First-principles data

Within DFT-r2SCAN, AlV3 in P4/mmm, tetragonal is found to have a volume of 13.8 Å³/atom.

Within DFT-r2SCAN, Hf2SbS in R3m, rhombohedral is found to have a volume of 20.1 Å³/atom.

Within DFT-r2SCAN, Cs2CaS2 in Ibam is found to have a volume of 38.1 Å³/atom.

Within DFT-HSE06, HgCd2ZnS3Se in Pm, monoclinic is found to have a volume of 25.0 Å³/atom.

Within optPBE-vdW, Pt3Hf5 in P-4m2, tetragonal is found to have a volume of 19.0 Å³/atom.

BiLi2NaBr6 in R-3, rhombohedral was studied in DFT-r2SCAN, where its volume equals 29.3 Å³/atom.

Within HISS, InAg2 in Fd-3m, cubic is found to have a volume of 20.3 Å³/atom.

WMoCs4O4S4 in C2, monoclinic was studied in DFT (LDA) (remark: doubtful: it relaxed to a cell whose proportions differ from the given one's by over 8%), where its volume equals 25.4 Å³/atom.